First-principles data

* SrSnS2(001) surface [P21/c, No. 14], outermost layer S, subsurface Sn: r2SCAN+rVV10 position of filled surface states above the valence band edge 0.13 eV, depth of empty surface states below the conduction band minimum 0.24 eV, tensile surface stress τ averaged over in-plane directions 0.4 N/m
* NiAl2O4 [P4122], (110) surface, ending in Al over 2 O: r2SCAN+U position of filled surface states above the valence band edge 0.18 eV, depth of empty surface states below the conduction band minimum 1.07 eV, tensile surface stress τ averaged over in-plane directions 1.4 N/m
* alpha-copper(II) orthovanadate(010) surface [P-1, No. 2], outermost layer O (out of VO2), subsurface VO (out of VO2) and CuO: r²SCAN position of filled surface states above the valence band edge 0.15 eV, depth of empty surface states below the conduction band minimum 0.20 eV, tensile surface stress τ averaged over in-plane directions 0.7 N/m
* Ca2GaNbO6(111) surface [C2/m, No. 12], outermost layer 2 O, subsurface O: r²SCAN position of filled surface states above the valence band edge 0.64 eV, tensile surface stress τ averaged over in-plane directions 0.8 N/m
* SrRu2O6(10-11) surface [P-31m, No. 162], outermost layer 2 O, subsurface Ru: r²SCAN position of filled surface states above the valence band edge 0.57 eV, tensile surface stress τ averaged over in-plane directions 0.4 N/m
* Ba2ZnS3(100) surface [Pnma, No. 62], outermost layer Ba, subsurface S and S: r2SCAN+rVV10 position of filled surface states above the valence band edge 0.25 eV, depth of empty surface states below the conduction band minimum 0.21 eV, tensile surface stress τ averaged over in-plane directions 0.3 N/m
* K2U3O8(IO3)4(010) surface [P-1, No. 2], outermost layer O, subsurface O and K: r²SCAN position of filled surface states above the valence band edge 0.18 eV, tensile surface stress τ averaged over in-plane directions 0.6 N/m
* double perovskite strontium nickel tungstate(100) surface [I4/m, No. 87], outermost layer O, subsurface O: r2SCAN+U position of filled surface states above the valence band edge 0.46 eV, depth of empty surface states below the conduction band minimum 0.63 eV, tensile surface stress τ averaged over in-plane directions 0.4 N/m
* hexagonal InGaO3(10-10) surface [P63/mmc, No. 194], outermost layer GaO2, subsurface In2O2: r²SCAN position of filled surface states above the valence band edge 0.57 eV, depth of empty surface states below the conduction band minimum 0.16 eV, tensile surface stress τ averaged over in-plane directions 1.5 N/m
* strontium azide(011) surface [Fddd, No. 70], outermost layer N, subsurface N, N and Sr: r²SCAN position of filled surface states above the valence band edge 0.17 eV, tensile surface stress τ averaged over in-plane directions 0.4 N/m
* CrVMoO7(011) surface [P-1, No. 2], outermost layer O, subsurface O, V and O: r2SCAN+U position of filled surface states above the valence band edge 0.46 eV, tensile surface stress τ averaged over in-plane directions 0.1 N/m
* Sr6CaZr(BO3)6(3-2-12) surface [R-3, No. 148], outermost layer O, subsurface O: r²SCAN position of filled surface states above the valence band edge 0.37 eV, depth of empty surface states below the conduction band minimum 0.12 eV, tensile surface stress τ averaged over in-plane directions 0.3 N/m
* CuNbO3(110) surface [C2/m, No. 12], outermost layer O, subsurface O and Cu: r²SCAN position of filled surface states above the valence band edge 0.67 eV, tensile surface stress τ averaged over in-plane directions 0.7 N/m
* calcium oxalate(100) surface [Pmna, No. 53], outermost layer 2 O, subsurface C: r²SCAN position of filled surface states above the valence band edge 0.20 eV, tensile surface stress τ averaged over in-plane directions 0.7 N/m
* SrYAgTe3(001) surface [Cmcm, No. 63], outermost layer a half-occupied layer of SrAgTe, subsurface Te: r2SCAN+rVV10 position of filled surface states above the valence band edge 0.22 eV, tensile surface stress τ averaged over in-plane directions -0.1 N/m
* RbInP2O7 [P21/c], (001) surface, ending in half a plane of O over O: r²SCAN position of filled surface states above the valence band edge 0.44 eV, depth of empty surface states below the conduction band minimum 0.54 eV, tensile surface stress τ averaged over in-plane directions 0.9 N/m
* Eu3As2S8(01-12) surface [R-3c, No. 167], outermost layer 2 S, subsurface Eu: r2SCAN+rVV10 position of filled surface states above the valence band edge 0.13 eV, tensile surface stress τ averaged over in-plane directions -0.3 N/m
* double perovskite La2CoFeO6(10-11) surface [R-3, No. 148], outermost layer a half-occupied layer of Co, subsurface O: r2SCAN+U position of filled surface states above the valence band edge 0.20 eV, depth of empty surface states below the conduction band minimum 1.18 eV, tensile surface stress τ averaged over in-plane directions -1.0 N/m
* ZnCrF6(01-12) surface [R-3, No. 148], outermost layer F, subsurface 2 F: r2SCAN+U position of filled surface states above the valence band edge 0.18 eV, tensile surface stress τ averaged over in-plane directions 0.4 N/m
* CaScO(BO3) [Pnma, No. 62], (110) slab, outermost layer a half-occupied layer of O, subsurface B: r²SCAN position of filled surface states above the valence band edge 0.20 eV, depth of empty surface states below the conduction band minimum 0.25 eV, tensile surface stress τ averaged over in-plane directions 0.8 N/m
* ordered Sn0.5Ge0.5O2(100) surface [Cmmm, No. 65], outermost layer O, subsurface SnGeO2: r²SCAN position of filled surface states above the valence band edge 0.42 eV, tensile surface stress τ averaged over in-plane directions 1.2 N/m
* calcium peroxide(210) surface [Pna21, No. 33], outermost layer O, subsurface Ca: r²SCAN position of filled surface states above the valence band edge 0.43 eV, depth of empty surface states below the conduction band minimum 0.21 eV, tensile surface stress τ averaged over in-plane directions 1.6 N/m
* chromium niobate(001) surface [C2/m, No. 12], outermost layer 2 O, subsurface Cr: r2SCAN+U position of filled surface states above the valence band edge 0.48 eV, tensile surface stress τ averaged over in-plane directions 3.6 N/m
* Na2SO4·8H2O(111) surface [P-1, No. 2], outermost layer a half-occupied layer of O2H2, subsurface NaH2: r2SCAN+rVV10 position of filled surface states above the valence band edge 0.57 eV, tensile surface stress τ averaged over in-plane directions 0.2 N/m
* BaCuF4(110) surface [Cmc21, No. 36], outermost layer F, subsurface Ba: r²SCAN position of filled surface states above the valence band edge 0.33 eV, tensile surface stress τ averaged over in-plane directions -1.0 N/m
* Mn(H2PO4)2·2H2O(11-1) surface [P21/c, No. 14], outermost layer H, subsurface a half-occupied layer of O, O, H, P, H, H2O, O, a half-occupied layer of O, H, H, O, O and O: r2SCAN+U+rVV10 position of filled surface states above the valence band edge 0.11 eV, tensile surface stress τ averaged over in-plane directions 0.5 N/m
* rubidium ruthenate(101) surface [Pnma, No. 62], outermost layer 2 O, subsurface Rb: r²SCAN position of filled surface states above the valence band edge 0.55 eV, depth of empty surface states below the conduction band minimum 0.24 eV, tensile surface stress τ averaged over in-plane directions 0.1 N/m
* Y3ScO6(201) surface [Ia-3, No. 206], outermost layer Y, subsurface YO2: r²SCAN position of filled surface states above the valence band edge 1.08 eV, depth of empty surface states below the conduction band minimum 0.92 eV, tensile surface stress τ averaged over in-plane directions -0.4 N/m
* brannerite-type zinc metavanadate(201) surface, outermost layer O, subsurface O: r²SCAN position of filled surface states above the valence band edge 0.15 eV, tensile surface stress τ averaged over in-plane directions 0.8 N/m
* andalusite (Al2SiO5), (110) slab, outermost layer 2 O, subsurface a half-occupied layer of Al2Si2O2 and O: r²SCAN position of filled surface states above the valence band edge 1.87 eV, tensile surface stress τ averaged over in-plane directions 1.2 N/m
* triclinic CaGe2O5(010) surface, outermost layer O, subsurface CaGeO: r²SCAN position of filled surface states above the valence band edge 1.53 eV, tensile surface stress τ averaged over in-plane directions -1.9 N/m
* K3FeO3(11-1) surface [C2/m, No. 12], outermost layer K, subsurface K2O: r2SCAN+U position of filled surface states above the valence band edge 0.11 eV, tensile surface stress τ averaged over in-plane directions 0.7 N/m